DFT results

DFT-PBE gives TiPtAl₂ (Fm-3m, cubic) a ΔEf of -0.6 eV/atom.

DFT-PBE predicts that Ba₂YNbO₆ (barium yttrium niobate) (Fm-3m, cubic) (-4.5% strain applied along the [111] axis) has a hole effective mass mh* harmonically averaged over directions of 1.334 mₑ.